Simulation summary

## HfTi2Te6 (space group P-31m), -2.4% biaxial strain in the (0001) plane
HSE06+D3(BJ) results
calculated bandgap energy: 0.00 eV